According to ωB97M-V/C-PCM//B3LYP-D4 with no outer waters and a literature proton hydration energy, [WO2(C2H4NO2)(OH)(H2O)] = [WO2(C2H4NO2)(OH)2]⁻ + H⁺ in aqueous solution (ligand, in any protonation state: glycinate) (remark: the same calculation in ωB97M-V/SMD missed its lab check) has a pKa at 25 °C of 0.0. According to r²SCAN, O vacancy decorated with 2 H atoms near the amorphous HfO2/amorphous InGaZnO4 interface (depth in a-HfO2 = 5.7 Å, relative to interface 1) (remark: one site in one model; the passivant doesn't stay bonded at the defect; this method missed its lab check) has a O-H bond length (charge state +4) of 0.988 Å, a harmonic O-H stretch wavenumber (charge state +4) of 3223 cm-1, an anharmonic O-H stretch wavenumber (charge state +4) of 2864 cm-1, a harmonic O-D stretch wavenumber (charge state +4) of 2346 cm-1 and an anharmonic O-D stretch wavenumber (charge state +4) of 2160 cm-1. According to HSE06 on r²SCAN geometries, an O atom (bonded to 1 In, 1 Ga and 1 Zn; 2.90 Å from the defect) at an O vacancy (charge +2; the missing O was bonded to 1 Ga and 2 Zn; nearest metals Zn at 2.2 Å, Ga at 2.3 Å, Zn at 2.5 Å, Zn at 3.1 Å and Ga at 3.7 Å) in InGaZnO4 in a low-density amorphous state at 5.53 g/cm³ (remark: such values missed their lab check; a learned potential made the glass) has a quadrupole coupling C_Q of ¹⁷O of 5.34 MHz. According to GGA-PBEsol, SnS-structured monolayer GeS (at +2% biaxial strain, in a form with the cell's two metals shifted opposite ways, on the polar form's lattice) (remark: not checked against measurements) has an energy relative to the polar form of 110.91 meV per 4-atom cell. At the rev-vdW-DF2 level, a SnSe2/CuInP2Se6 heterostructure (monolayer on polar monolayer) ((√3×√3)R30° on (1×1), polar layer strained to fit, with SnSe2 on its Cu-bearing face and its dipole pointing toward that face) (remark: not checked against measurements) shows a conduction band offset (SnSe2's edge minus the polar layer's) of -0.066 eV and a conduction band edge of SnSe2 relative to the vacuum below the polar layer of -5.492 eV. At the PBE0-D3(BJ) level, the gas-phase reaction Zr(OiPr)4 → Zr(OiPr)3 + OiPr shows a Zr-O distance to the leaving ligand in the reactant of 1.928 Å, a total Wiberg-Mayer bond order to the leaving ligand of 0.95, a relaxed force constant of the bond that breaks of 363 N/m, a Bader charge on the leaving ligand in the reactant of -0.66 e and an electronic dissociation energy to unrelaxed fragments of 503 kJ/mol. At the ωB97M-V//ωB97X-D3(BJ) level, gaseous BaI⁻ (anion of: barium monoiodide) shows a ground-state spin multiplicity of 1. According to HSE, Y at an interstitial site in diamond cubic Si (Fd-3m) (charge +2, spin 1/2, about C3v symmetry, nucleus: Si with 4 Si at 2.33 to 2.54 Å and 1 Y at 2.87 Å, 2.87 Å from the atom with the most spin, mean of 3 alike) has a net spin on the atom (in its Voronoi cell) of 0.078 electrons, a net s spin on the atom (in its PAW sphere) of 0.001 electrons, a net p spin on the atom (in its PAW sphere) of 0.025 electrons and a net d spin on the atom (in its PAW sphere) of 0.001 electrons.